Computed values

According to transition-state theory on HSE06-D3(BJ)//r²SCAN+rVV10, trichloro(cyclopentadienyl)hafnium adsorbed on a full inhibitor layer of butanethiol (bound by BuSH + OH* → C4H9S* + H2O; 3.3 per nm²), less one molecule per cell, on a-HfO$_{2}$ (6.7 OH/nm²) (in-plane cell area 1.19 nm²) (remark: not checked against measurements; one patch of a glass that a learned potential made; with estimated vibrations) has an activation energy for molecular desorption from the Arrhenius equation at 250 °C of 1.70 eV, a log10(k$_{des}$/s⁻¹) for molecular desorption at 150 °C of -1.8, a log10(k$_{des}$/s⁻¹) for molecular desorption at 250 °C of 2.1 and a log10(k$_{des}$/s⁻¹) for molecular desorption at 350 °C of 4.7.

At the transition-state theory on HSE06-D3(BJ)//r²SCAN+rVV10 level, the reaction O-H* + MoO2Cl2 → O-MoO2Cl* + HCl at a full inhibitor layer of 3-hexyne (bound by hexyne + H* → C6H11*; 2.7 per nm²) on amorphous WO$_{3}$ with 4.1 OH/nm² (model of the native oxide on W) (cell footprint 1.46 nm², gas pressure set to 10 Pa) (remark: not checked against measurements; from a constrained structure, not a true saddle; one patch of a glass that a learned potential made; with estimated vibrations) shows a lg(r$_{net}$ / s⁻¹) per site, competing pathways excluded, T = 250 °C of -12.8, a lg(r$_{net}$ / s⁻¹) per site, competing pathways excluded, T = 400 °C of -10.1 and a lg(r$_{net}$ / s⁻¹) per site, competing pathways excluded, T = 550 °C of -8.4.

According to transition-state theory on r²SCAN+rVV10, MoCl5 adsorbed on a full inhibitor layer of (dimethylamino)dimethyl(3,3,3-trifluoropropyl)silane (bound by SiMe2(C2H4CF3)(NMe2) + H* → SiC5H10F3* + C2H7N; 2.1 per nm²), less one molecule per cell, on a-SiO$_{2}$ (4.1 OH/nm²) (cell footprint 1.45 nm², gas pressure set to 10 Pa) (remark: not checked against measurements; one patch of a glass that a learned potential made; the slab has a lower form; with estimated vibrations) has a log10 of the equilibrium fractional coverage by the intact molecule at 400 °C, ignoring reactions of -7.1.

At the transition-state theory on ωB97M-V//r²SCAN+rVV10 level, bis(ethylcyclopentadienyl)ruthenium adsorbed on a full inhibitor layer of aniline (bound by aniline → C6H6N* + H*; 2.7 per nm²), less one molecule per cell, on adsorbate-free amorphous Al$_{2}$O$_{3}$ (in-plane cell area 1.11 nm²) (remark: not checked against measurements; crowded by its periodic images; one patch of a glass that a learned potential made; with estimated vibrations) shows an activation energy for molecular desorption from the Arrhenius equation at 250 °C of 1.42 eV, a log10(k$_{des}$/s⁻¹) for molecular desorption at 150 °C of 1.3, a log10(k$_{des}$/s⁻¹) for molecular desorption at 250 °C of 4.6 and a log10(k$_{des}$/s⁻¹) for molecular desorption at 350 °C of 6.7.

According to optB88-vdW//r²SCAN+rVV10, bis(ethylcyclopentadienyl)ruthenium adsorbed on a full inhibitor layer of 1,3-diisopropylimidazol-2-ylidene (bound by IiPr → C9H15N2* + ½ H2; 1.7 per nm²), less one molecule per cell, on bare TiN(100) (1.78 nm² cell) (remark: not checked against measurements; its electronic state is in doubt) has a molecular ΔE$_{ads}$ (negative for binding) of -1.33 eV.

At the transition-state theory on rev-vdW-DF2//r²SCAN+rVV10 level, the reaction Ru(dmbd)(CO)3 → RuC9H10O3* (in which the surface's O-H bond parts; Ru(dmbd)(CO)3 = tricarbonyl(2,3-dimethylbutadiene)ruthenium) on OH-terminated hexagonal La$_{2}$O$_{3}$(0001) at a coverage of 10.0 OH nm⁻² (cell footprint 1.20 nm², gas pressure set to 10 Pa) (remark: this method missed its lab check on sticking probabilities; the slab has a lower form; the surface has many forms, and lower ones may exist) shows an Arrhenius activation energy of the reaction from the adsorbed state at 250 °C of 0.53 eV, a log10(k/s⁻¹) from the adsorbed state at 250 °C of 6.4, a log k$_{b}$ (base 10, backward reaction, s⁻¹) at 250 °C of 5.0 and a log10(r$_{fwd}$ / s⁻¹) per site at 250 °C, reverse reaction neglected of -2.2.

At the r²SCAN+rVV10 level, tetrakis(dimethylamido)hafnium adsorbed on a full inhibitor layer of (dimethylamino)trimethylsilane (bound by SiMe3(NMe2) + H* → SiC3H9* + C2H7N; 2.8 per nm²), less one molecule per cell, on wurtzite CoO(0001) with 5.7 bridging OH per nm² (a model of cobalt's native oxide) (1.40 nm² cell) (remark: not checked against measurements) shows a molecular ΔE$_{ads}$ (negative for binding) of -0.78 eV.

At the r²SCAN+rVV10 level, the reaction Ge-H* + SiH3Cl → Ge-Cl* + SiH4 on 2×1 reconstruction of the Si$_{0.5}$Ge$_{0.5}$ (100) surface terminated with one hydrogen per dimerized atom (in-plane cell area 1.22 nm²) (remark: not checked against measurements; one random arrangement of the alloy) shows a ΔE$_{rxn}$ (separated reactants → adsorbed products) of -0.07 eV, a reaction energy between isolated reactants and isolated products of 0.09 eV and a desorption energy of the gaseous by-product of 0.16 eV.

At the r²SCAN+rVV10 level, tetrakis(dimethylamido)hafnium adsorbed on a full inhibitor layer of phenol (bound by phenol → C6H5O* + H*; 1.7 per nm²) on amorphous Si$_{3}$N$_{4}$ with 4.3×10¹⁴ cm⁻² NH$_{2}$ and 4.3×10¹⁴ cm⁻² NH (in-plane cell area 1.16 nm²) (remark: one patch of a glass that a learned potential made; the slab has a lower form) shows a shortest N–H distance between the molecule and the surface (N in the molecule, H in the surface) of 2.35 Å, a precursor Hf height above the top non-hydrogen atom of the undisturbed layer of -0.2 Å and a Bader charge of the adsorbate of 0.00 e.

According to r²SCAN+rVV10, the reaction RuCp2 → Ru(C5H5)* + C5H5* (RuCp2 = bis(cyclopentadienyl)ruthenium) on Mo(110) with a (2×1) array of threefold-coordinated O adatoms at a coverage of 0.5 ML (in-plane cell area 1.12 nm²) (remark: not checked against measurements) has a ΔE$_{rxn}$ (separated reactants → adsorbed products) of -1.20 eV.

According to r²SCAN+rVV10, tricarbonyl(trimethylenemethane)ruthenium adsorbed on bare rhodium(111) (in-plane cell area 0.99 nm²) (remark: r2SCAN+rVV10's magnetism here may be an artefact) has a shortest C–Rh distance between the molecule and the surface (C in the molecule, Rh in the surface) of 1.91 Å, a shortest Ru–Rh distance between the molecule and the surface (Ru in the molecule, Rh in the surface) of 2.75 Å, a percentage elongation of the most stretched Ru-C bond of the adsorbate of 11 % and a Bader charge of the adsorbate of -0.37 e.

According to transition-state theory on r²SCAN+rVV10, the reaction MoO2(acac)2 → C10H13MoO6* + H* (by C-H scission; MoO2(acac)2 = bis(acetylacetonato)dioxomolybdenum) on bare Pt(111) (1.67 nm² cell, gas at 10 Pa) (remark: this method missed its lab check on sticking probabilities; its electronic state is in doubt) has an Arrhenius activation energy of the reaction from the adsorbed state at 250 °C of 0.85 eV, a log10(A / s⁻¹) for the reaction from the adsorbed state at 250 °C of 15.4, a log10(k/s⁻¹) from the adsorbed state at 250 °C of 7.2, a log k$_{b}$ (base 10, backward reaction, s⁻¹) at 250 °C of 2.5 and a base-10 logarithm of the reactive sticking coefficient, 250 °C of 0.0.